DFT results

| Formula | Space group | Case | Method | Remark | Result |
|---|---|---|---|---|---|
| In3Al3N2P4 | P3m1 | - | MACE-MPA-0 (machine-learned potential) | - | average volume per atom 20 Å^3/atom |
| CrZrCN | R3m | - | PET-OMat-S (machine-learned potential) | not the ground state | average volume per atom 11 Å^3/atom |
| NiSb2F12 | I-42d | - | PBE+U | - | a 7.669 Å; cell length c 16.38 Å |
| SiGe5 | I-4m2 | P = 3 GPa | PET-OMAD-S (machine-learned potential) | - | lowest zone-centre optic mode frequency (negative when imaginary) 69.87 cm⁻¹ |
| D022 TaAl3 | - | [001] axis strained uniaxially by -2% | PBE | - | average DOS within approximately ±0.2 eV of the Fermi level 0.161 states/eV per atom; avg. Fermi velocity v_F 3.396 10⁵ m/s; ΔE vs. the undeformed cell 5.285 meV atom⁻¹; uniaxial stress (tension positive) -5.290 GPa |
| RbO4I | I41/a | - | PBEsol | doubtful: it includes the strain energy of another functional's geometry | E_f -0.8 eV per atom |
| ScPb2PTe6 | Fm-3m | - | PET-MAD-S 1.6 (machine-learned potential) | - | average volume per atom 32 Å^3/atom |
| intermetallic BaZrCo2Zn8 | P-6m2 | FM ordering | PBE | - | average DOS within approximately ±0.4 eV of the Fermi level 0.746 states/eV per atom; spin polarization near E_F -22.63 %; largest single-site spin moment (m_max) 0.925 μ_B |
| FeTeSe | Pmn21 | under uniaxial strain of +1.5% in the [010] direction, other dimensions fixed | PBEsol | - | lowest zone-centre optic mode frequency (negative when imaginary) 121.1 cm⁻¹ |
| ordered In0.5Al0.5P | P-4m2 | - | MACE-MPA-0+D3(BJ) (machine-learned potential) | - | G_H 39.94 GPa; modulus of elasticity (Hill average) 104.7 GPa; C11 157.2 GPa; C12 44.54 GPa; C13 74.93 GPa; C33 125.9 GPa |
| In2SbCl | R-3m | - | PET-OMat-S (machine-learned potential) | - | E_f -0.4 eV per atom |
| ordered Ta0.5Nb0.5Co2 | R-3m | FM ordering | LDA | - | magnetization M 0.0 Bohr magnetons per atom |
| WReSe4 | P-6m2 | at 2 GPa | optB88-vdW | - | average DOS within approximately ±0.2 eV of the Fermi level 0.549 states/eV per atom |
| K2Ag4Co2O5 | P21/c | - | PBE+U | - | a 6.662 Å; unit-cell parameter b 6.801 Å; cell length c 12.02 Å; ∠(a, c) of the conventional cell 122.0 degrees |
| GeSiN2O | Cm | (001) biaxial strain, ε = -1.2% | GW (G0W0@PBEsol) | - | calculated lowest direct band-gap energy E_dir 6.279 eV |
| CdZnS2 | P3m1 | -1% biaxial strain in the (0001) plane | PBEsol | - | lowest zone-centre optic mode frequency (negative when imaginary) 49.99 cm⁻¹ |
| rubidium niobium oxide RbNb2O6 | Fd-3m | - | PET-OMat-S (machine-learned potential) | - | lowest zone-centre optic mode frequency (negative when imaginary) -66.39 cm⁻¹ |
| sodium bismuth titanium oxide NaBiTi2O6 | R3 | P = 4 GPa | GLLB-SC | - | average electron effective mass 1.37 m_0 |
| vanadium selenide V2Se5 | Pbam | - | PET-OMat-S (machine-learned potential) | without LO-TO splitting | highest-frequency Γ mode without LO–TO splitting 302 cm⁻¹ |
| Fe2PtNi | Pmmm | +1.6% biaxial strain in the (010) plane | PBEsol | - | magnetization M 1.6 Bohr magnetons per atom |
| NbSSe | - | sheet, on the lattice of MoSSe | LDA | - | calculated band gap E_g 0.0 eV |
| intermetallic LiNiGa2 | Fm-3m | - | SevenNet-0 (machine-learned potential) | - | C11 78.55 GPa; C12 82.80 GPa; C44 28.49 GPa |
| WSeTe | P63mc | (0001) biaxial strain, ε = +0.75% | PBE+D3(BJ) | without LO-TO splitting | highest-frequency Γ mode without LO–TO splitting 278 cm⁻¹ |
| cobalt nickel silicide CoNi3Si8 | Pmmm | - | vdW-DF2 | - | average DOS within approximately ±0.4 eV of the Fermi level 0.192 states/eV per atom |